Calculated properties

We ran PBE on the (110) surface of chalcopyrite CuInSe2 in I-42d (6.2 Å film) and found that its average nearest-neighbor distance ⟨d_NN⟩ is 2.440 Å, its film thickness measured between the outermost atomic centers is 4.587 Å and its shortest interatomic contact is 2.364 Å.

When an ordered Cs0.5K0.5F(110) slab in No. 123 (5.8 Å film) is calculated with PBE, the surface energy γ is 0.09 J m-2.

When the (110) surface of zinc-blende GaP in F-43m (9.6 Å film) is calculated with PBE0@PBE, the theoretical minimum direct energy gap is 3.044 eV. Experiment gives bulk GaP (zincblende, F-43m) a smallest direct gap of 2.78 eV (300 K, at zone centre).

When the point defect In_Sn in SnSSe in No. 109 (1 in 8) is calculated with PBEsol, the substitution energy is 0.51 eV.

We ran SevenNet-l3i5 (machine-learned potential) on Cd2Mg7ZnTe10 in No. 6 and found that its formation energy is -0.75 eV atom⁻¹.

We ran PBEsol on a Sr2HfSiO6(110) slab in No. 225 (5.5 Å film) and found that its surface energy γ is 2.27 J m-2.

When a neutral Si-on-N antisite in willemite-II Si3N4 in I-43d (28-atom cell) is calculated with PBE, the mean radial displacement of the defect's first coordination shell (positive outward) is 0.328 Å and the largest displacement magnitude among host-lattice atoms is 0.328 Å.

When a neutral Mo vacancy (site 3 of 3) in Mo3ReS8 in Pmm2 (24-atom cell, from the pure elements) is calculated with optB88-vdW, the formation energy is 6.27 eV.

When Hf substituting for Sc in rock-salt ScP in Fm-3m (1 in 16) is calculated with r2SCAN, the substitution energy is 0.18 eV.

When a NaZnSb(100) slab in No. 129 (6.6 Å film) is calculated with RPBE, the valence band maximum below the vacuum level is 3.22 eV.

We ran LDA on Na2NbSbO6 in R3 and found that its Voigt–Reuss–Hill shear modulus is 40.95 GPa, its aggregate Young's modulus Y (VRH) is 106.1 GPa, its Γ-point frequency of the computational cell's topmost phonon branch is 721.9 1/cm, its energy of mixing ΔE_mix (reference states: NaNbO3 and NaSbO3, both in space group R-3) is 50.00 meV per atom, its Poisson's ratio (Voigt–Reuss–Hill average) is 0.295 and its longitudinal sound speed in the polycrystalline material is 5.488 km s⁻¹.

When Na2CrO4 in Cmcm is calculated with r2SCAN+rVV10 (remark: doubtful), the theoretical largest energy gap near the Fermi level is 3.110 eV and the theoretical HOMO-LUMO gap is 3.110 eV.